Calculated properties

| crystal | space group | case | method | remark | result | measured |
|---|---|---|---|---|---|---|
| Cu1 Ga2 Rh4 Zn1 | P4/mmm, tetragonal | Pb incorporated on the Ga sublattice (Pb_Ga) (site 2 of 2), 1 in 8 | HSE06 | doubtful: it includes the strain energy of another functional's geometry | substitution energy 1.58 eV | - |
| Al1 Ti2 | P-62m, hexagonal | - | r2SCAN+D3(BJ)-ATM | - | volume 16.5 Å³/atom | - |
| ScNiP | Pnma | (001) surface, 14.0 Å film | TASK | - | density of states within about 0.2 eV of the Fermi level 0.415 states/eV per atom | - |
| ilmenite CdSnO3 | - | Zr incorporated on the Sn sublattice (Zr_Sn), 12.5% Zr | M06-SX | - | calculated widest gap near the Fermi level 3.458 eV; calculated gap between filled and empty levels 3.458 eV | undoped CdSnO3 (ilmenite, R-3): band gap 3.07 eV |
| H6AsNO4 | I-42d | Si substituting for As, 1 in 4 | r2SCAN | - | calculated widest gap near the Fermi level 4.857 eV; calculated gap between filled and empty levels 0.000 eV | - |
| IrO2 | P42/mnm | Cd substituting for Ir, 1 in 8 | SCAN | doubtful: it includes the strain energy of another functional's geometry | substitution energy 0.90 eV | - |
| ZrTi2Mn | P4/mmm | (110) surface, 6.4 Å film | HSE06 | doubtful: it includes the strain energy of another functional's geometry | surface energy 2.13 J/m2 | - |
| Ca1 Cu1 F1 Te1 | P4/nmm, tetragonal | - | r2SCAN | doubtful | hole mass (harmonic mean over directions) 0.536 m_e | - |